When complex of one oxygen vacancy and 2 hydrogen atoms near the a-Hf0.5Zr0.5O2/a-SiO2 interface (at a depth of 1.2 Å in amorphous Hf0.5Zr0.5O2 from interface 1) is calculated with r2SCAN (remark: one site in one model; a nearby site is lower; a lower state of another sort isn't counted; a lower structure may be missing; the passivant doesn't stay bonded at the defect; its depth differs with its charge; not checked against measurements), the binding energy (positive if bound) relative to 2 separate atoms of interstitial H 4.5 Å into the amorphous Hf0.5Zr0.5O2 (Fermi level at the VBM of amorphous Hf0.5Zr0.5O2) is -1.71 eV.